Calculated properties

Within DFT (r2SCAN), a neutral V(Cs) center in Cs2NaTiF6 in Fm-3m (30-atom cell, chemical potentials of the pure elements) (remark: doubtful: it includes the strain energy of another functional's geometry) is found to have an E_form of 1.36 eV. Within hybrid DFT (HSE06), a neutral Zr(Ti) center in ordered Zr0.5Ti0.5GeTe in P4mm (24-atom cell, chemical potentials of the pure elements) (remark: doubtful: it includes the strain energy of another functional's geometry) is found to have an E_form of -0.70 eV.